wurtzite AlN [P63mc], vacancy of Al next to interstitial H, charge -1, spin 1/2, about Cs symmetry, nucleus: Al with 4 N at 1.87 to 1.93 Å, 1.87 Å from the atom with the most spin, mean of 2 alike / DD-PBE0 on HSE06 geometries (remark: the isotropic part lacks core polarization) / isotropic ²⁷Al hyperfine coupling a: -27.3 MHz / axial ²⁷Al hyperfine coupling b (A∥ = a + 2b): 0.90 MHz
α-Al₂O₃ [R3̄c], point defect In_Al, charge +1, spin 1/2, about C1 symmetry, nucleus: Al with 6 O at 1.85 to 1.97 Å, 3.33 Å from the atom with the most spin / DD-PBE0 on HSE06 geometries (remark: the isotropic part lacks core polarization) / isotropic ²⁷Al hyperfine coupling a: -10.3 MHz / axial ²⁷Al hyperfine coupling b (A∥ = a + 2b): 0.69 MHz